r²SCAN run on In4SeS (Amm2) finished: volume per atom = 25.8 Å³/atom